[r2SCAN] Nb₂RuTe₄ (C2/m): optical reflectivity R at 450 nm = 43 %, optical reflectivity R at 550 nm = 45 %, optical reflectivity R at 633 nm = 42 %, optical reflectivity R at 650 nm = 42 %
[r2SCAN] SrNbF₇ (P2₁/m): C44 = 32.4 GPa, C55 = 38.3 GPa, C66 = 27.8 GPa, C15 = -4.9 GPa, C25 = -0.9 GPa, C35 = 14.1 GPa